According to hybrid DFT (HSE06), Pd2Ni2W (Cm) has an average volume per atom of 13.1 Å3/atom.
At the DFT (r2SCAN) level, Pb3GeSSe3 (Cm) shows a heat of formation of -0.53 eV per atom.
At the optB88-vdW level, ordered InSbSe0.5S0.5Te2 (Cm) (remark: doubtful: it includes the strain energy of another functional's geometry) shows a formation energy referenced to the C2/m phases of InSbSeTe2 and InSbSTe2 of 3.413 meV per atom.
According to B3PW91, Pb2SrTe3 (P-3m1) has an average volume per atom of 36.1 Å3/atom.
At the vdW-DF2 level, GaMg3O (Pm-3m) shows an average volume per atom of 16.1 Å3/atom.
According to B3PW91, In3Hg2CdSb3Te3 (Cm) has a calculated lowest direct bandgap of 0.666 eV.
At the DFT (r2SCAN) level, Cu2NiW (P4mm) shows an average volume per atom of 12.3 Å3/atom.
At the DFT (r2SCAN) level, BiHgLiF6 (P3) (+1% uniaxial strain along [0001]) (remark: without LO-TO splitting) shows a highest-frequency Γ mode without LO–TO splitting of 415 1/cm.
According to MACE-MPA-0+D3(BJ) (machine-learned potential), ZrSrP2O8 (C2/m) has a lowest Γ-point phonon frequency excluding acoustic modes (imaginary reported as negative) of -53.30 1/cm.
According to hybrid DFT (HSE06), HgAg2GeS4 (I-42m) (-3% biaxial strain in the (001) plane) has an out-of-plane strain normal to (001) of 3.829 %.
According to hybrid DFT (HSE06), WO2 (Fm-3m) has a density of states within about 0.2 eV of the Fermi energy of 1.278 states/eV per atom and a Fermi velocity averaged over the Fermi surface of 2.459 10⁵ m/s.
At the AM05 level, BaCuSn (P-6m2) shows a calculated energy band gap of 0.00 eV.
According to PET-OMat-S (machine-learned potential), AlAgMgTe3 (Cm) (remark: without LO-TO splitting) has a highest-frequency Γ mode without LO–TO splitting of 317 1/cm.
At the DFT (PBEsol) level, ScZrTi2P2 (I4mm) shows a lowest Γ-point phonon frequency excluding acoustic modes (imaginary reported as negative) of 167.8 1/cm.
According to hybrid DFT (HSE06), ordered Si0.5Ge0.25Sn0.25 (Fmm2) has an average volume per atom of 25.4 Å3/atom.
At the DFT (PBEsol) level, ZnCo4La2Ge3 (P-4m2) shows a lowest Γ-point phonon frequency excluding acoustic modes (imaginary reported as negative) of 81.53 1/cm.
According to GFN1-xTB (tight binding), SnGe7 (P-4m2) has an average volume per atom of 25.2 Å3/atom.
According to LAK, In3S (R-3m) has an average volume per atom of 28.4 Å3/atom.
At the hybrid DFT (HSE06) level, TlMgBiBr6 (P312) (remark: doubtful) shows an electron effective mass m* of 0.97 mₑ.
At the DFT (r2SCAN) level, ordered Ga0.25In0.75N (Pmn21) shows a heat of formation of -0.22 eV per atom.
At the hybrid DFT (HSE06) level, Mn2InSn (P4/mmm) (remark: not the ground state) shows a density of states within about 0.2 eV of the Fermi energy of 0.375 states/eV per atom, a spin polarisation in the vicinity of the Fermi level of -15.69 % and a maximum spin magnetic moment on a single atom of 4.546 Bohr magnetons.
According to M11, ZnHg5S2Te4 (P3m1) (on the lattice of Cd5ZnS2Te4) has a calculated lowest direct bandgap of 3.566 eV.
According to optB86b-vdW, NbZrN2 (P-6) (on the lattice of ZrWN2) has a calculated energy band gap of 0.00 eV.
At the SOGGA11 level, Al2CuPtIr2 (C2) shows an average volume per atom of 14.1 Å3/atom.
In the lab, PdNiGe (P4/nmm) shows a = 3.595, c = 6.272 Å (PbFCl type, X-ray diffraction) and a density of 9.74 g/cm³ (PbFCl type, X-ray density, X-ray diffraction). According to DFT (r2SCAN), PdNiGe (P4/nmm) has a lattice parameter a of 3.611 angstrom, a lattice constant c of 6.210 angstrom, a mass density of 9.752 g/cc and an average nearest-neighbour interatomic distance of 2.390 angstrom.
At the CAM-B3LYP level, BaBeSiO4 (Cm) shows a calculated lowest direct bandgap of 9.390 eV.
At the DFT (PBEsol) level, KAs4O6I (P6/mmm) shows a bulk modulus B0 of 38 GPa.
According to DFT (PBEsol), HfPbSc2O6 (R3) has a G_VRH of 62.66 GPa, a polycrystalline Young's modulus (Hill) of 165.2 GPa, a stiffness matrix element C11 of 270.6 GPa, a stiffness matrix element C12 of 138.6 GPa and a stiffness matrix element C13 of 94.21 GPa.
At the DFT (r2SCAN) level, Li2TaNbO6 (P1) (remark: doubtful) shows a mh* (harmonic average over directions) of 1.673 mₑ.
According to AM05, InSn (I41/amd) has a density of states within about 0.2 eV of the Fermi energy of 0.500 states/eV per atom and a Fermi velocity averaged over the Fermi surface of 11.55 10⁵ m/s.
According to DFT (PBEsol), LaZrNi2Ge2 (P-3m1) has an average volume per atom of 17.9 Å3/atom.
According to hybrid DFT (HSE06), ordered Rb0.5K0.5CaAs (P4mm) has a calculated energy band gap of 2.00 eV.